Calculated properties

Zr5TiN (Cm)
functional: DFT (PBEsol)
computed band gap: 0.00 eV

AlB2As3 (I-4m2)
functional: HSE12s
computed band gap: 1.32 eV

Cu3Sc2AlSiSe8 (P-4)
functional: HSE03
computed band gap: 2.09 eV

Nb4Ga2BC (P-31m)
functional: DFT (PBEsol)
computed band gap: 0.00 eV

LaNiBN (P4/nmm), (100) facet, 3.7 Å film
functional: DFT (r2SCAN)
computed band gap: 0.00 eV
expt.: bulk LaNiBN (P4/nmm): band gap = 0 eV (a metal, no gap)

Hf4AlP (I422), (100) surface, 9.8 Å film
functional: hybrid DFT (HSE06)
computed band gap: 0.00 eV

PdNiTe (Pnma), (010) facet, 5.6 Å film
functional: TM
computed band gap: 0.00 eV

Fe3B2 (P4/mbm), (101) facet, 3.8 Å film
functional: DFT (PBEsol)
computed band gap: 0.00 eV